Within HSE06 on r²SCAN geometries, an O atom (bonded to 3 Ga; 2.43 Å from the defect) at an O vacancy with one H 2.1 Å away (charge -1; as H on metal; the missing O was bonded to 3 Ga; the metals nearest to the vacant site are Ga at 1.4 Å, Ga at 1.6 Å, Ga at 2.2 Å, Ga at 3.2 Å and Ga at 3.6 Å) in amorphous Ga2O3 (remark: such values missed their lab check; a learned potential made the glass; metals trap two of the electrons) is found to have a C_Q(¹⁷O) of 5.33 MHz.
F on O's site next to Zr on La's site in hexagonal La2O3 (P-3m1) (charge -1, spin 1/2, on the O site with 6 La at a mean 2.73 Å, about C1 symmetry, nucleus: La with 6 O at 2.35 to 2.93 Å and 1 F at 2.77 Å, with the most spin) was studied in r²SCAN on HSE06 geometries (remark: the cell is far too small for this state; the isotropic part lacks core polarization), where its A_iso(¹³⁹La) equals 40.4 MHz and its anisotropic ¹³⁹La hyperfine coupling constant b (A∥ = a + 2b) equals 7.72 MHz.
Within PBEsol, vanadium replacing tantalum at the 71-degree mixed (1/2)⟨111⟩ dislocation in elemental tantalum (Ta) (#229) (Burgers vector 1/2⟨111⟩, line along ⟨111⟩, glide plane (110), one defect per 8.5 Å of line) is found to have a shortest interatomic distance to V at the core of 2.47 Å, a q_Löwdin(V) at the dislocation core of 0.33 e, a distance from the dislocation core center to the most stable site of 1.4 Å and a percentage excess in Voronoi volume at its preferred site in the pristine core of -4.4 %.
the reaction W(CH3)6* → W(CH2)(CH3)5* + H* on Si-terminated tetragonal WSi2(112) precovered with 6.4 Cl per nm² (1.24 nm² cell) was studied in harmonic transition-state theory on rev-vdW-DF2 (remark: this method missed its lab check on clean surfaces' barriers; the surface itself rearranges; an adsorbed state may be short-lived; only a state on top of the layer, and a chemisorbed one may have been missed; the layer has a lower arrangement that the search missed; the layer rearranges into a higher form than its reference, and a lower one may exist; may include a further rebuilding of the surface; only an estimate, as no saddle converged; may be too fast, as any rise to the separated fragments isn't counted), where its log10 k_fwd (s⁻¹) at 200 °C equals 1.6, its log10 k_fwd (s⁻¹) at 300 °C equals 3.2 and its log10 k_fwd (s⁻¹) at 400 °C equals 4.4.
The etch step (*NH)Si(CH3)3 + HF(g) → *NH2 + SiF(CH3)3(g) (HF breaking the last Si-N back bond) on α-cristobalite SiO2(101) with 4.9 single silanols per nm² (1.63 nm² cell) was studied in HSE06-D3(BJ)//r²SCAN+rVV10 with a ωB97M-V cluster correction (remark: r2SCAN+rVV10 missed its lab check on barriers; a higher saddle may lie on the way; the saddle covers only a later part of the step; the saddle covers only part of the step), where its reverse activation energy relative to the adsorbed products equals 0.94 eV.
Si2Cl6* → 2 SiCl3* at the Si-terminated NiSi2(111) surface covered beforehand by 5.2 CO per square nanometre (1.15 nm² cell) was studied in RPBE//rev-vdW-DF2 (remark: only an estimate, as no saddle converged; the clean surface's value is doubtful; it binds differently on the clean surface), where its transition-state energy relative to that on the clean surface, both referenced to the gas phase equals 0.31 eV.
Within DD-RSH-CAM, C on Ge's site in Ge4SeS3 (P-1) (an ordered alloy, on the 2i site with 2 S + 1 Se neighbours at a mean 2.47 Å) (remark: unreliable, as a larger cell changes the relaxation energy greatly) is found to have a structural relaxation energy after a defect of charge +1 captures an electron of 0.22 eV and a mean phonon energy ħω for electron capture at q = +1 of 24 meV.
Ge–Ge oxidation in Ge(GeH3)(OH)2–GeH3 (Ge cluster model) by CH3CO3H(aq) (3 further explicit waters, etchant at 1 mol/L, multistep oxidation) was studied in ωB97M-V/C-PCM//B3LYP-D4 (remark: this method missed its lab check; B3LYP-D4 and ωB97M-V disagree, so the saddle may be misplaced; probably too high, as this functional overestimates saddles with a long O-O bond; ωB97M-V's barriers for Ge and SiGe are far above those from measured etch rates), where its Gibbs free energy barrier at 25 °C (largest rise from the reactants or any preceding minimum) equals 110.1 kJ/mol and its log10 of the pseudo-first-order Eyring rate constant per bond in s⁻¹ at 25 °C and 1 mol/L etchant equals -6.5.
Si on W's site beside a vacancy of Se in free-standing monolayer 2H-WSe2 was studied in HSE06 (remark: such values missed their lab check), where its charge-state transition level (1-/2-) referenced to the VBM equals 2.50 eV, its charge-state transition level (1-/2-) under the CBM equals -0.42 eV and its (-1/-2) charge transition level relative to the vacuum level equals -2.97 eV.
Within RPBE//r²SCAN+rVV10, the etch step Br2(g) → Br (held as an anion, near the surface but with no covalent bond to it) + Br (on a further Si and a further Si), with the surface's Si-Si parted (the first reaction of Br2 near the Si-Si back bond of (*Si)2(*SiH)SiBr) on Si(100)-(2×1), with one H on each dimer atom (1.18 nm² cell) (remark: r2SCAN+rVV10 missed its lab check on barriers; another bond may react more easily) is found to have a forward barrier from the adsorbed state of 0.52 eV, an E(TS) − E(separated reactants) of 0.63 eV, a ΔE‡_rev of -0.09 eV and an overall activation energy (maximum energy increase from any state to any subsequent state) of 0.71 eV.
Within collision-limit rate theory on PW6B95-D3(BJ)//ωB97X-D3(BJ), the gas-phase protolysis YCl3 + H2O2 → Y(OOH)Cl2 + HCl (remark: the same calculation in ωB97M-V missed its lab check on rates; no saddle was found, and the real rate may be far lower) is found to have a log10 k_∞ at 100 °C (upper limit, k_∞ in cm³ molecule⁻¹ s⁻¹) of -10.4, a log10 k_∞ at 200 °C (upper limit, k_∞ in cm³ molecule⁻¹ s⁻¹) of -10.2, a log10 k_∞ at 300 °C (upper limit, k_∞ in cm³ molecule⁻¹ s⁻¹) of -10.1 and a log10 k_∞ at 400 °C (upper limit, k_∞ in cm³ molecule⁻¹ s⁻¹) of -10.0.
Within harmonic transition-state theory on RPBE//rev-vdW-DF2, the reaction Ti(N(CH3)2)2Cl2* → Ti(N(CH3)2)2Cl* + Cl* on Al-terminated γ-TiAl(110) precovered with 17.5 Al per nm² (1.37 nm² cell) (remark: may be too fast, as any rise to the separated fragments isn't counted) is found to have a log10 of the reactive sticking coefficient at 300 °C of -14.0.
Within RPBE//r²SCAN+rVV10, O/GaAs(110) with 8.9 O atoms nm⁻² adsorbed on the originally clean surface (1.35 nm² cell) (remark: a rebuilt layer, which a real surface needn't reach; r2SCAN+rVV10 missed its lab check on level shifts) is found to have a vacuum level shift relative to the unmodified surface, referenced to the electrostatic potential deep in the slab of 0.14 eV.
Pca2₁ Hf0.5Zr0.5O2 with 3.12% Zn on cation sites, compensated by vacancies on 1.56% of O sites ((111) film at -2% biaxial strain, one quasi-random Zr16Hf15ZnO63 cell, lowest unconstrained path found for polarization reversal in 32 formula units) was studied in HSE06 on r²SCAN+rVV10 geometries, where its theoretical energy gap (at the transition state) equals 5.32 eV.
Mo((CH3)3CN)2(N(CH3)2)2* → Mo((CH3)3CN)(N(CH3)2)2* + (CH3)3CN* on Mo(321) at an Al precoverage of 5.4 nm⁻² (1.67 nm² cell) was studied in harmonic transition-state theory on optB88-vdW//rev-vdW-DF2 (remark: the same calculation in rev-vdW-DF2 missed its lab check on clean surfaces' barriers; may be too fast, as any rise to the separated fragments isn't counted), where its log10 k_fwd (s⁻¹) at 200 °C equals 13.0, its log10 k_fwd (s⁻¹) at 300 °C equals 13.1, its log10 k_fwd (s⁻¹) at 400 °C equals 13.1 and its log10 of the reactive sticking coefficient at 300 °C equals 0.0.
Within r2SCAN, Pd on C's site in C (Fd-3m) (in its lowest form at each charge) is found to have a lowest eigenvalue of the elastic dipole tensor in charge state +1, with the Fermi level at the VBM (positive for lattice expansion) of 30.5 eV, an intermediate principal component of the defect elastic dipole in charge state +1, Fermi energy at the valence-band maximum, positive for a defect that expands the host of 30.5 eV and a largest principal value of the elastic dipole tensor in charge state +1 with the Fermi level at the VBM (positive for lattice expansion) of 44.0 eV.